Calculated properties

When a (010)-oriented Sr$_{2}$Ni$_{2}$Sn$_{2}$N surface (C2/m) (8.3 Å film) is calculated with DFT (PBEsol), the DOS within ~0.2 eV of E$_{F}$ is 0.686 states/eV per atom.
When a sheet of MnRuSe2 (P-4m2) (1 layer) is calculated with rVV10, the DOS within ~0.2 eV of E$_{F}$ is 0.539 states/eV per atom, the near-E$_{F}$ spin polarization is -9.19 % and the maximum spin magnetic moment on a single atom is 2.636 μ_B.
When a (100)-oriented MoPt$_{8}$ surface (I4/mmm) (8.3 Å film) is calculated with DFT-LDA, the DOS within ~0.2 eV of E$_{F}$ is 1.113 states/eV per atom.
We ran HSE03 on Mg$_{4}$AuZn$_{3}$ (R$\bar{3}$m) and found that its DOS within ~0.2 eV of E$_{F}$ is 0.269 states/eV per atom.
When a (100) surface slab of CaAu$_{2}$In$_{2}$ (about 9 Å thick (on the ordered crystal's own axes)) is calculated with HSE12, the DOS within ~0.2 eV of E$_{F}$ is 0.473 states/eV per atom.
We ran MS-B86bl on a (110)-oriented Pd$_{2}$Bi surface (Cmc2$_{1}$) (10.1 Å film) and found that its DOS within ~0.2 eV of E$_{F}$ is 0.540 states/eV per atom.
When NiAlP (F$\bar{4}$3m) is calculated with DFT (PBEsol), the DOS within ~0.2 eV of E$_{F}$ is 0.184 states/eV per atom, the ⟨v$_{F}$⟩ is 4.935 10⁵ m/s, the arithmetic mean of the Voigt and Reuss shear moduli is 48.29 GPa, the Young's modulus E in the Hill approximation is 130.6 GPa, the C$_{11}$ is 181.7 GPa and the C$_{12}$ is 130.2 GPa.
We ran r2SCAN+rVV10 on CoPt$_{2}$Ni (R$\bar{3}$m) and found that its DOS within ~0.2 eV of E$_{F}$ is 0.808 states/eV per atom, its ⟨v$_{F}$⟩ is 4.268 10⁵ m/s, its near-E$_{F}$ spin polarization is -57.16 % and its maximum spin magnetic moment on a single atom is 2.074 μ_B.
We ran DFT (PBEsol) on a (100)-oriented ZrInAl$_{2}$ surface (I$\bar{4}$m2) (8.0 Å film) (remark: doubtful) and found that its DOS within ~0.2 eV of E$_{F}$ is 0.572 states/eV per atom.
We ran r2SCAN meta-GGA on a (001)-oriented Ti$_{2}$Sn surface (Cmcm) (4.4 Å film) and found that its DOS within ~0.2 eV of E$_{F}$ is 1.339 states/eV per atom.
When the (10-10) surface of MnCu4In (P63mc) (8.4 Å film) is calculated with r2SCAN meta-GGA, the DOS within ~0.2 eV of E$_{F}$ is 0.412 states/eV per atom and the near-E$_{F}$ spin polarization is -8.19 %.
When cesium hexabromotungstate(IV) (Fm-3m, #225) is calculated with DFT (PBEsol), the DOS within ~0.2 eV of E$_{F}$ is 1.218 states/eV per atom.